Simulation summary

DFT (PBEsol) run on phosphorus substituted for nickel at the (011) twin boundary in MnP-structured NiSi, one solute atom per 0.66 nm² (remark: not checked against measurements) finished: segregation energy from a substitutional site in bulk NiSi (negative if bound) (most stable site) = -0.42 eV